Computed values

RPBE//r2SCAN+rVV10 gives the etch step (*Si)3Si• + Cl2(g) → (*Si)3SiCl + Cl(g) (the dangling bond taking Cl from Cl2) on Si(111), with one H on each top Si atom (1.15 nm² cell) (remark: not checked against measurements; without the halogen atom's spin-orbit coupling) an initial-state adsorption energy E$_{ad}$ (negative for binding) of 0.15 eV.
ωB97M-V//r2SCAN+rVV10 predicts that the etch step (*O)Si(CH3)3 + HBr(g) → (*O)SiBr(CH3)2 + CH4(g) (HBr replacing CH3) on SiO$_2$(101) (α-cristobalite) with a trimethylsilyl (TMS) coverage of 2.4 nm⁻², bound through O, and an OH coverage of 2.4 nm⁻² (cell area 1.63 nm²) (remark: not checked against measurements) has a binding energy of the reactant on the surface before reaction (negative if bound) of -0.34 eV, a ΔE (separated reactants → separated products) of -1.09 eV, a reaction energy from the separated reactants to the separated products, at the best site found of -1.20 eV, an E(adsorbed products) − E(separated reactants) of -1.32 eV and an energy of the desorbed gaseous product relative to its adsorbed state of 0.23 eV.